DFT results

wurtzite indium(III) phosphide (P63mc, #186); DFT-r2SCAN; mass per unit volume 4.70 g cm⁻³; formation energy with respect to competing phases -277 meV/atom; crystal binding energy relative to isolated atoms 3.27 eV per atom [measured: InP (F-43m): density = 4.8 g/cm³ (given as specific gravity), cohesive energy = 3.36 eV per atom (four-coordinate structure)]